hexagonal HfTiN2 (P-6m2) was studied in DFT (PBEsol), where its average volume per atom equals 10.4 Å³ per atom.